compound; space group; case; method; calculated band gap [eV]; lab value
zirconium diselenide; P42/nmc; under an applied pressure of 2 GPa; HSE06@PBE; 1.34; ZrSe2 (1T, P-3m1) at ambient pressure: band gap 1.1 eV
HfZrTiO6; P3m1; -; DFT-LDA; 1.92; -
Rb4PdPtC4; C2/m; +4.5% shear strain between [010] and [100]; DFT (PBEsol); 1.25; -
VSi5C6; P-4m2; uniaxially strained by +2.25% along [001], zero transverse strain; GFN1-xTB (tight binding); 0.00; -
NiVP2S6; C2; -; DFT (PBE); 0.00; -
In3Ni2; P-3m1; under an applied pressure of 4 GPa; DFT (PBE); 0.00; -
CV2; P-3m1; +2.25% equibiaxial strain in (0001), other strain components zero; r2SCAN meta-GGA; 0.00; unstrained VC0.5 (alloy, orthorhombic, Pbcn): band gap 0 eV (a metal, no gap)
Zr5SiN8; R-3m; under an applied pressure of 10 GPa; HSE06@PBE; 1.89; -